Computed values

HfO2 (Pca21), La–Y defect pair (La_Hf–Y_Hf), charge -1, spin 1/2, about C1 symmetry, nucleus: Hf with 7 O at 2.03 to 2.27 Å, 2.06 Å from the atom with the most spin; r2SCAN on HSE06 geometries (remark: this charge is never the stable one; the electron may be partly the host's own; the isotropic part lacks core polarization); A_iso(¹⁷⁷Hf): -22.4 MHz; axial part (A∥ − A_iso)/2 of the ¹⁷⁷Hf hyperfine tensor: -0.69 MHz